adsorbed Al(CH3)2 on the aluminum-terminated (110) surface of Al3Ti already bearing 3.6 CH3CH(CH3)O per square nanometer, surface cell area 1.4 nm²
functional: rev-vdW-DF2
remark: the layer rearranges into a higher form than its reference, and a lower one may exist; an adsorbed state may be short-lived
shortest adsorbate-surface Al-Al bond length: 2.87 angstrom
shortest Al–Ti bond length between adsorbate and surface: 3.12 angstrom
Al–C bond length in the adsorbate: 2.00 angstrom
max. C-H bond length (adsorbate): 1.11 angstrom

Al(N(CH3)2)Cl2 adsorbed on Al-terminated Ni2Al3(10-11)
functional: rev-vdW-DF2
shortest adsorbate-surface Al-Al bond length: 2.52 angstrom
shortest N–Al bond length between adsorbate and surface: 2.04 angstrom
shortest Cl–Al bond length between adsorbate and surface: 2.39 angstrom
Al–N bond length in the adsorbate: 1.99 angstrom
C–N bond length in the adsorbate: 1.49 angstrom
max. Al-Cl bond length (adsorbate): 2.35 angstrom

Al(CH3)3 adsorbed on Al-terminated D023-ZrAl3(110)
functional: rev-vdW-DF2
remark: some starts fell apart, so it may be short-lived
shortest adsorbate-surface Al-Al bond length: 2.61 angstrom
shortest Al–Zr bond length between adsorbate and surface: 2.99 angstrom
shortest C–Al bond length between adsorbate and surface: 2.18 angstrom
max. Al-C bond length (adsorbate): 2.25 angstrom

AlH3(N(CH3)3) adsorbed on Al-terminated γ-TiAl(110) precovered with 17.5 F per nm², surface cell area 1.37 nm²
functional: rev-vdW-DF2
remark: the surface itself rearranges; an adsorbed state may be short-lived; it may split as it lands; the layer has a lower arrangement that the search missed; the search may have missed a lower arrangement of the layer; may include a further rebuilding of the surface
shortest adsorbate-surface Al-Al bond length: 3.17 angstrom
shortest H–Al bond length between adsorbate and surface: 1.89 angstrom
Al–N bond length in the adsorbate: 2.04 angstrom
max. C-N bond length (adsorbate): 1.49 angstrom
max. Al-H bond length (adsorbate): 1.68 angstrom

AlI3 adsorbed on Al-terminated θ-CuAl2(001) precovered with 2.2 Me-amd per nm², 1.83 nm² cell, Me-amd: N,N'-dimethylacetamidinate
functional: rev-vdW-DF2
remark: the layer rearranges into a higher form than its reference, and a lower one may exist; the layer has a lower arrangement that the search missed
shortest adsorbate-surface Al-Al bond length: 2.59 angstrom
shortest I–Al bond length between adsorbate and surface: 3.09 angstrom
max. Al-I bond length (adsorbate): 2.76 angstrom

Al atom adsorbed on Mo(110) at an Al precoverage of 14.3 nm⁻², surface cell area 1.12 nm²
functional: rev-vdW-DF2
shortest adsorbate-surface Al-Al bond length: 2.59 angstrom

Al(CH3)2Cl on Al-terminated Al3Ta(110) with 8.6 C atoms per nm² preadsorbed, surface cell area 1.4 nm²
functional: rev-vdW-DF2
remark: the surface itself rearranges; an adsorbed state may be short-lived; it may split as it lands; the layer has a lower arrangement that the search missed; may include a further rebuilding of the surface
shortest adsorbate-surface Al-Al bond length: 2.59 angstrom
shortest C–Al bond length between adsorbate and surface: 2.10 angstrom
shortest Cl–Al bond length between adsorbate and surface: 2.38 angstrom
max. Al-C bond length (adsorbate): 2.23 angstrom
Al–Cl bond length in the adsorbate: 2.31 angstrom